Relaxed structures from a DFT study of As on Si's site next to S on Si's site in Si (Fd-3m)

They can include metastable forms, forms that only their symmetry keeps from distorting, and reference structures, such as a clean host or a free molecule. Many lattices were held, and may come from another functional. Learned potentials proposed many of the starting structures, and made any amorphous part.

A supercell with the defect (1 As, 1 S and 62 Si atoms, charge +1), relaxed in r2SCAN:
64
Lattice="10.8884 0 0 0 0 10.8885 0 -10.8885 0" pbc="T T T"
Si 0.654 -10.198 0.699
Si 6.065 -10.14 0.737
Si 3.377 -7.465 0.707
Si 8.839 -7.486 0.673
Si 6.094 -4.751 0.66
Si 0.685 -4.746 0.673
Si 3.37 -1.979 0.711
Si 8.811 -2.019 0.65
Si 7.486 -6.116 2.024
Si 4.756 -3.366 2.022
Si 10.192 -3.395 2.019
Si 7.451 -0.663 2.022
Si 4.729 -8.808 2.086
Si 10.189 -8.833 2.05
Si 2.027 -6.096 2.056
Si 2.015 -0.659 2.067
Si 3.383 -10.199 3.428
Si 8.837 -10.216 3.394
Si 0.676 -7.483 3.406
Si 6.125 -7.489 3.412
Si 8.855 -4.773 3.384
Si 3.41 -4.746 3.397
Si 0.682 -2.048 3.403
Si 6.126 -2.041 3.395
Si 4.761 -6.136 4.74
Si 7.501 -3.406 4.731
Si 10.232 -0.671 4.739
Si 7.486 -8.873 4.778
Si 2.032 -8.835 4.782
Si 10.21 -6.128 4.762
Si 2.065 -3.396 4.78
Si 4.763 -0.684 4.754
Si 0.69 -10.219 6.136
Si 3.411 -7.489 6.131
Si 8.856 -7.511 6.119
Si 0.7 -4.774 6.117
Si 6.168 -4.819 6.064
Si 8.906 -2.066 6.066
Si 6.091 -10.24 6.155
Si 3.434 -2.02 6.16
Si 4.803 -3.509 7.402
Si 7.56 -0.72 7.412
Si 4.752 -8.855 7.513
Si 10.195 -8.874 7.488
Si 7.499 -6.153 7.472
Si 2.059 -6.119 7.484
Si 10.24 -3.408 7.469
Si 2.061 -0.666 7.521
S 6.477 -2.434 8.494
Si 0.672 -7.489 8.848
Si 6.126 -7.491 8.846
Si 8.907 -4.819 8.804
Si 0.687 -2.043 8.845
Si 8.817 -10.24 8.882
Si 3.347 -10.142 8.907
Si 3.423 -4.754 8.877
Si 7.459 -8.854 10.22
Si 1.999 -8.809 10.243
Si 4.759 -6.146 10.214
Si 10.232 -6.136 10.21
Si 7.57 -3.508 10.169
Si 2.061 -3.368 10.213
Si 10.218 -0.685 10.208
As 4.755 -0.616 10.217

A supercell with the defect (1 As, 1 S and 62 Si atoms, charge +1), relaxed in HSE06:
64
Lattice="10.8884 0 0 0 0 10.8885 0 -10.8885 0" pbc="T T T"
Si 0.654 -10.198 0.7
Si 6.062 -10.14 0.737
Si 3.376 -7.464 0.707
Si 8.839 -7.486 0.673
Si 6.093 -4.751 0.66
Si 0.685 -4.745 0.673
Si 3.37 -1.975 0.712
Si 8.812 -2.018 0.65
Si 7.486 -6.115 2.023
Si 4.756 -3.364 2.021
Si 10.192 -3.394 2.019
Si 7.451 -0.663 2.022
Si 4.728 -8.806 2.086
Si 10.188 -8.833 2.05
Si 2.027 -6.095 2.055
Si 2.014 -0.657 2.068
Si 3.382 -10.198 3.429
Si 8.836 -10.217 3.395
Si 0.676 -7.484 3.406
Si 6.126 -7.488 3.413
Si 8.856 -4.773 3.384
Si 3.41 -4.746 3.397
Si 0.681 -2.048 3.403
Si 6.126 -2.042 3.396
Si 4.762 -6.136 4.739
Si 7.502 -3.406 4.73
Si 10.232 -0.672 4.74
Si 7.485 -8.873 4.779
Si 2.032 -8.834 4.782
Si 10.21 -6.128 4.762
Si 2.065 -3.395 4.779
Si 4.763 -0.683 4.753
Si 0.689 -10.219 6.137
Si 3.411 -7.489 6.132
Si 8.856 -7.511 6.119
Si 0.7 -4.774 6.116
Si 6.169 -4.821 6.063
Si 8.906 -2.068 6.066
Si 6.09 -10.241 6.155
Si 3.434 -2.019 6.159
Si 4.805 -3.509 7.401
Si 7.56 -0.722 7.412
Si 4.752 -8.856 7.514
Si 10.195 -8.875 7.488
Si 7.5 -6.154 7.472
Si 2.06 -6.118 7.484
Si 10.241 -3.408 7.469
Si 2.061 -0.666 7.522
S 6.48 -2.437 8.492
Si 0.671 -7.489 8.846
Si 6.126 -7.491 8.846
Si 8.907 -4.821 8.802
Si 0.687 -2.044 8.845
Si 8.816 -10.241 8.883
Si 3.346 -10.142 8.91
Si 3.423 -4.754 8.877
Si 7.458 -8.855 10.22
Si 1.998 -8.807 10.244
Si 4.759 -6.146 10.213
Si 10.232 -6.136 10.209
Si 7.571 -3.508 10.167
Si 2.062 -3.366 10.214
Si 10.219 -0.684 10.208
As 4.756 -0.616 10.217

A supercell with the defect (1 As, 1 S and 62 Si atoms, charge +1), relaxed in PBEsol:
64
Lattice="10.8884 0 0 0 0 10.8885 0 -10.8885 0" pbc="T T T"
Si 0.651 -10.199 0.701
Si 6.064 -10.136 0.738
Si 3.373 -7.463 0.711
Si 8.841 -7.483 0.671
Si 6.09 -4.755 0.664
Si 0.685 -4.742 0.672
Si 3.378 -1.974 0.702
Si 8.808 -2.018 0.652
Si 7.487 -6.117 2.024
Si 4.754 -3.363 2.02
Si 10.189 -3.393 2.018
Si 7.45 -0.658 2.022
Si 4.724 -8.808 2.089
Si 10.188 -8.831 2.05
Si 2.023 -6.09 2.058
Si 2.017 -0.659 2.064
Si 3.38 -10.2 3.43
Si 8.837 -10.216 3.394
Si 0.676 -7.483 3.406
Si 6.127 -7.492 3.414
Si 8.855 -4.773 3.384
Si 3.41 -4.743 3.398
Si 0.685 -2.053 3.4
Si 6.127 -2.041 3.393
Si 4.763 -6.133 4.738
Si 7.503 -3.403 4.729
Si 10.236 -0.669 4.736
Si 7.486 -8.877 4.782
Si 2.031 -8.832 4.783
Si 10.208 -6.128 4.763
Si 2.066 -3.396 4.783
Si 4.762 -0.686 4.753
Si 0.691 -10.218 6.137
Si 3.413 -7.487 6.13
Si 8.855 -7.511 6.12
Si 0.699 -4.775 6.116
Si 6.174 -4.816 6.063
Si 8.906 -2.064 6.065
Si 6.086 -10.241 6.158
Si 3.432 -2.019 6.164
Si 4.796 -3.517 7.4
Si 7.556 -0.72 7.415
Si 4.75 -8.854 7.513
Si 10.192 -8.878 7.488
Si 7.499 -6.152 7.473
Si 2.059 -6.121 7.482
Si 10.241 -3.405 7.467
Si 2.062 -0.661 7.523
S 6.469 -2.439 8.502
Si 0.672 -7.493 8.846
Si 6.127 -7.491 8.845
Si 8.908 -4.816 8.798
Si 0.688 -2.043 8.844
Si 8.814 -10.241 8.886
Si 3.347 -10.139 8.91
Si 3.418 -4.759 8.88
Si 7.46 -8.852 10.222
Si 1.997 -8.809 10.249
Si 4.758 -6.152 10.215
Si 10.234 -6.133 10.208
Si 7.572 -3.516 10.175
Si 2.062 -3.366 10.214
Si 10.218 -0.687 10.208
As 4.789 -0.632 10.187

A supercell with the defect (1 As, 1 S and 62 Si atoms, charge +1), relaxed in RPBE:
64
Lattice="10.8884 0 0 0 0 10.8885 0 -10.8885 0" pbc="T T T"
Si 0.651 -10.198 0.701
Si 6.065 -10.137 0.74
Si 3.374 -7.463 0.71
Si 8.84 -7.484 0.671
Si 6.091 -4.753 0.665
Si 0.685 -4.744 0.672
Si 3.374 -1.977 0.707
Si 8.811 -2.018 0.653
Si 7.486 -6.116 2.024
Si 4.754 -3.365 2.023
Si 10.191 -3.394 2.019
Si 7.451 -0.66 2.024
Si 4.725 -8.807 2.088
Si 10.187 -8.831 2.051
Si 2.024 -6.092 2.058
Si 2.016 -0.658 2.065
Si 3.381 -10.198 3.43
Si 8.837 -10.216 3.395
Si 0.676 -7.482 3.406
Si 6.127 -7.49 3.412
Si 8.855 -4.772 3.384
Si 3.41 -4.744 3.398
Si 0.684 -2.051 3.401
Si 6.126 -2.04 3.395
Si 4.762 -6.136 4.738
Si 7.502 -3.404 4.73
Si 10.236 -0.67 4.736
Si 7.485 -8.874 4.781
Si 2.031 -8.833 4.783
Si 10.208 -6.127 4.763
Si 2.065 -3.396 4.782
Si 4.762 -0.685 4.754
Si 0.69 -10.218 6.136
Si 3.413 -7.487 6.131
Si 8.856 -7.511 6.119
Si 0.699 -4.774 6.117
Si 6.172 -4.82 6.061
Si 8.908 -2.065 6.064
Si 6.087 -10.238 6.156
Si 3.431 -2.019 6.161
Si 4.794 -3.518 7.397
Si 7.561 -0.714 7.41
Si 4.75 -8.854 7.514
Si 10.194 -8.876 7.489
Si 7.499 -6.153 7.473
Si 2.058 -6.12 7.483
Si 10.24 -3.406 7.469
Si 2.06 -0.663 7.522
S 6.477 -2.44 8.494
Si 0.672 -7.491 8.846
Si 6.126 -7.491 8.846
Si 8.908 -4.819 8.801
Si 0.687 -2.043 8.844
Si 8.816 -10.238 8.884
Si 3.344 -10.139 8.908
Si 3.418 -4.757 8.879
Si 7.459 -8.853 10.223
Si 1.997 -8.808 10.248
Si 4.758 -6.148 10.214
Si 10.234 -6.135 10.209
Si 7.574 -3.516 10.179
Si 2.06 -3.367 10.214
Si 10.218 -0.686 10.208
As 4.784 -0.635 10.19
